We ran r2SCAN+rVV10 on the reaction W-O + H2O → W-OH + H-O of one molecule with one W-O bond in amorphous-phase WO<sub>3</sub> (reactant geometry with the molecule by one typical bond, r(W–O) = 1.83 Å, θ(W–O–W) = 112°, CN(attacked W) = 6 O, CN(leaving O) = 2 W) (remark: a learned potential made the glass; other bonds change too; its cells are open ones, with large voids) and found that its separation between the W under attack and the departing O is 1.82 Å, its distance between the attacked W and the O of the molecule is 3.68 Å, its O(molecule)–H(transferred) distance is 1.01 Å and its internuclear distance r from the migrating H to the leaving-group O is 4.50 Å.